{"formula": "NiCo₂Ru(11-20) slab", "sg": "R3m", "case": "5.1 Å thin film", "xc": "PBEsol", "work function [eV]": 4.6}